DFT results

According to r2SCAN, SrMn2Pt3 intermetallic (P6/mmm) (remark: metallic, and in good metals electrons carry most of the heat) has a bulk over shear modulus of 2.07, a longitudinal sound speed of 4.16 km/s, a transverse sound speed of 2.25 km/s, a mean sound speed of 2.52 km/s, a Debye temperature of 282 K and a minimum lattice thermal conductivity of 0.68 W/(m K).
At the r2SCAN level, Y3Rh2PtIn3 intermetallic (P-62m) (remark: metallic, and in good metals electrons carry most of the heat) shows a bulk over shear modulus of 3.48, a longitudinal sound speed of 4.13 km/s, a transverse sound speed of 1.88 km/s, a mean sound speed of 2.12 km/s, a Debye temperature of 227 K and a minimum lattice thermal conductivity of 0.57 W/(m K).
At the r2SCAN+rVV10 level, mixed-valence perovskite AuCsI3 shows a bulk over shear modulus of 2.28, a longitudinal sound speed of 2.12 km/s, a transverse sound speed of 1.11 km/s, a mean sound speed of 1.24 km/s, a Debye temperature of 108 K and a minimum lattice thermal conductivity of 0.20 W/(m K).
At the r2SCAN level, the chromium manganese silicide Cr2MnSi (Immm) (remark: metallic, and in good metals electrons carry most of the heat) shows a bulk over shear modulus of 1.08, a longitudinal sound speed of 7.00 km/s, a transverse sound speed of 4.51 km/s, a mean sound speed of 4.95 km/s, a Debye temperature of 657 K and a minimum lattice thermal conductivity of 1.8 W/(m K).